{"compound": "Ni/Ni(2 ML)/Ru(0001) (single adatom, pseudomorphic film)", "method": "transition-state theory on RPBE", "remark": "not checked against measurements; it's partly embedded in the top layer; the added element's arrangement is assumed; the prefactor is assumed, and may be tenfold off", "rate per path of exchange with a surface atom (25 °C) [s⁻¹]": 2.8e+10, "rate per path of exchange with a surface atom (100 °C) [s⁻¹]": 1e+11, "rate per path of exchange with a surface atom (250 °C) [s⁻¹]": 5e+11}
{"compound": "Pd adatom on Ag(100)", "method": "transition-state theory on RPBE with r2SCAN+rVV10's prefactor", "remark": "the same calculation in r2SCAN+rVV10 missed its lab check on barriers; the prefactor is assumed, and may be tenfold off", "rate per path of exchange with a surface atom (25 °C) [s⁻¹]": 16000, "rate per path of exchange with a surface atom (100 °C) [s⁻¹]": 750000, "rate per path of exchange with a surface atom (250 °C) [s⁻¹]": 5.9e+07, "rate per path of exchange with a surface atom (400 °C) [s⁻¹]": 6.6e+08}
{"compound": "single Mo adatom on Cu(111) with Mn in a quarter of its top layer", "method": "transition-state theory on PBEsol", "remark": "not checked against measurements; functionals disagree on its spin; the added element's arrangement is assumed; the prefactor is assumed, and may be tenfold off", "rate per path of exchange with a surface atom (25 °C) [s⁻¹]": 8.8e-12, "rate per path of exchange with a surface atom (100 °C) [s⁻¹]": 4.9e-07, "rate per path of exchange with a surface atom (250 °C) [s⁻¹]": 0.13, "rate per path of exchange with a surface atom (400 °C) [s⁻¹]": 130}
{"compound": "one Cu atom adsorbed on Al(111) containing 25 at.% Cu in the topmost layer", "method": "transition-state theory on r2SCAN+rVV10", "remark": "not checked against measurements; the adatom is partly embedded, or the surface buckles under it; the added element's arrangement is assumed; the prefactor is assumed, and may be tenfold off", "rate per path of exchange with a surface atom (25 °C) [s⁻¹]": 1.4e+07, "rate per path of exchange with a surface atom (100 °C) [s⁻¹]": 1.8e+08, "rate per path of exchange with a surface atom (250 °C) [s⁻¹]": 3.3e+09, "rate per path of exchange with a surface atom (400 °C) [s⁻¹]": 1.6e+10}